Simulation summary

When tantalum atoms randomly occupying aluminum lattice sites in CuAl2 (I4/mcm, No. 140) (18% of Al sites, equivalent to 11.9 per 100 total lattice sites, no thermal vibrations, isotropic average) is calculated with r²SCAN + Kubo-Greenwood on PBEsol geometries, the residual resistivity ρ_0 is 122 μΩ-cm and the concentration-normalised residual resistivity of the defects is 10 μΩ cm per % of sites.